Computed values

Formula; Space group; expt.; Method; Result
V2O3; P21/c; V2O3 (R-3c): density = 4.87 g/cm³ (293 K); r2SCAN+U; "mass per unit volume 5.07 g/cc; ΔE vs. competing phases 44 meV/atom"
PdYGe; Imm2, #44; -; DFT-r2SCAN; "mass per unit volume 7.60 g/cc; ΔE vs. competing phases 23 meV/atom; cohesive energy 5.06 eV/atom; DOS(E_F) 0.59 per eV per atom"
Hf2B; C2/m; -; DFT-r2SCAN; "mass per unit volume 12.67 g/cc; ΔE vs. competing phases 9 meV/atom; cohesive energy 6.83 eV/atom; DOS(E_F) 0.38 per eV per atom"
TmB₁₃C; Ima2, #46; -; DFT-r2SCAN; mass per unit volume 4.59 g/cc
MoSi₂O₇; C2, #5; -; DFT-r2SCAN; "mass per unit volume 2.80 g/cc; ΔE vs. competing phases 59 meV/atom; cohesive energy 6.07 eV/atom"
Mn₂B₅; C2/m, #12; -; DFT-PBEsol; "mass per unit volume 5.24 g/cc; ΔE vs. competing phases 17 meV/atom; DOS(E_F) 0.25 per eV per atom"
Sn₂CdAs₂; R-3m, #166; -; r2SCAN+rVV10; "mass per unit volume 6.85 g/cc; ΔE vs. competing phases 40 meV/atom; cohesive energy 2.98 eV/atom; DOS(E_F) 0.26 per eV per atom"
Ti₂BiO₆; P-1, #2; -; r2SCAN+rVV10; "mass per unit volume 6.44 g/cc; ΔE vs. competing phases 41 meV/atom; cohesive energy 5.89 eV/atom"
AuMnSi₂; P1, #1; -; DFT-r2SCAN; "mass per unit volume 9.31 g/cc; ΔE vs. competing phases 81 meV/atom; cohesive energy 4.12 eV/atom; DOS(E_F) 0.12 per eV per atom"
Sn₃LaSi₃; P-3, #147; -; DFT-r2SCAN; "mass per unit volume 5.63 g/cc; ΔE vs. competing phases 32 meV/atom; cohesive energy 4.25 eV/atom; DOS(E_F) 0.34 per eV per atom"
AuCuFe₂P₂; P4mm, #99; -; r2SCAN+rVV10; "mass per unit volume 9.43 g/cc; ΔE vs. competing phases 239 meV/atom; cohesive energy 4.25 eV/atom; DOS(E_F) 0.24 per eV per atom"
orthorhombic BaSi₂; Pnma, #62; density = 3.68 g/cm³ (orthorhombic BaSi2 type); DFT-r2SCAN; "mass per unit volume 3.63 g/cc; ΔE vs. competing phases -30 meV/atom; cohesive energy 4.25 eV/atom"
SiSe; C2/m, #12; -; r2SCAN+rVV10; "mass per unit volume 3.37 g/cc; ΔE vs. competing phases 41 meV/atom; cohesive energy 4.10 eV/atom"
Ti7Co6Cu2Sb8; Imm2; -; DFT-r2SCAN; "mass per unit volume 7.34 g/cc; ΔE vs. competing phases 40 meV/atom; cohesive energy 4.39 eV/atom"
NbInBiTe₅; P3, #143; -; r2SCAN+rVV10; "mass per unit volume 6.46 g/cc; ΔE vs. competing phases 109 meV/atom; cohesive energy 3.37 eV/atom; DOS(E_F) 0.27 per eV per atom"
Co₄Si₃; P2₁, #4; -; DFT-r2SCAN; "mass per unit volume 7.13 g/cc; ΔE vs. competing phases 42 meV/atom; cohesive energy 5.07 eV/atom; DOS(E_F) 0.37 per eV per atom"